Formula & Symmetry & System & Functional & CBM depth below vacuum [eV] \\
\hline
K2NaScF6 & - & (100) film, about 12 Å thick, with Br for the outermost F & hybrid DFT (HSE06) & 2.88 \\
Lu2Zr2O7 & C2/m & (110) surface plane, 5.4 Å film & hybrid DFT (HSE06) & 2.67 \\
GaTe & R-3m & two-dimensional (2D) nanosheet, 3 layers & r2SCAN+D3(BJ) & 4.00 \\
RbAuBr4 & P2_1/c & (001) surface plane, 4.4 Å film & DFT (r2SCAN) & 5.11 \\